First-principles data

Al6P5As [C222] (+2.4% uniaxial strain along [010], other dimensions held) was studied in DFT-r2SCAN, where its calculated direct band gap equals 1.829 eV.
Within HISS, tetragonal vanadium molybdenum nitride VMoN [P4/nmm] (with the lattice vectors of NbMoN) is found to have a calculated band gap Eg of 0.00 eV.